- thermal ALD of TiSi on Si-terminated TiSi(210) (axes b < c < a) from Ti(N(CH3)2)3Cp, then SiHCl3, then H2, doses: 10 Pa for 2 s then 100 Pa for 10 s then 100 Pa for 10 s, with 5 s purges: a mean-field microkinetic model on optB88-vdW//rev-vdW-DF2 (worse than guessing on published processes) (remark: this model missed its lab check; the model has no sink for the precursor's carbon, so any that stays limits growth; some by-products' volatility is assumed; no growth of TiSi, with solid TiN favoured; that may be false, as this functional puts deposition too far uphill; not yet steady) net growth per cycle (GPC) of Si at 100 °C -0.0096 atoms/nm², net growth per cycle (GPC) of Ti at 100 °C 0.00 atoms/nm²
- thermal ALD of Ti5Si3 on Si/Ti-terminated Ti5Si3(0001) from TiCpCl3, then SiH3CH3, doses: 10 Pa for 2 s then 100 Pa for 10 s, with 5 s purges: a mean-field microkinetic model on optB88-vdW//rev-vdW-DF2 (worse than guessing on published processes) (remark: this model missed its lab check; the model has no sink for the precursor's carbon, so any that stays limits growth; no growth of Ti5Si3; that may be false, as this functional puts deposition too far uphill; not yet steady) net growth per cycle (GPC) of Si at 200 °C 0.012 atoms/nm², net growth per cycle (GPC) of Ti at 200 °C 0.00 atoms/nm²
- thermal ALD of ZrSi2 on Si-terminated ZrSi2(021) (axes c < a < b) from ZrCl4, then Si2H6, doses: 10 Pa for 2 s then 100 Pa for 10 s, with 5 s purges: a mean-field microkinetic model on optB88-vdW//rev-vdW-DF2 (worse than guessing on published processes) (remark: this model missed its lab check; some by-products' volatility is assumed; self-limited growth) net growth per cycle (GPC) of Si at 400 °C 0.34 atoms/nm², net growth per cycle (GPC) of Zr at 400 °C 0.17 atoms/nm²
- thermal atomic layer deposition of TiSi2 on the Si-terminated C49-TiSi2(021) surface, indexed with a < c < b, from Ti(CH3CH(CH3)O)4 followed by SiH4, doses: 10 Pa for 2 s then 100 Pa for 10 s, with 5 s purges: a mean-field microkinetic model on r2SCAN+rVV10//rev-vdW-DF2 (worse than guessing on published processes) (remark: this model missed its lab check; growth from the precursor alone may be false; the model has no sink for the precursor's carbon, so any that stays limits growth; no growth of TiSi2, with solid SiC favoured; that may be false, as this functional puts deposition too far uphill; not yet steady) net growth per cycle (GPC) of Si at 200 °C 0.00 atoms/nm², net growth per cycle (GPC) of Ti at 200 °C 0.00 atoms/nm²